compound  space group  functional  density ρ [g/cm³]  energy relative to competing phases [meV per atom]
InGa3Se2S2  P3m1  rev-vdW-DF2  4.59  29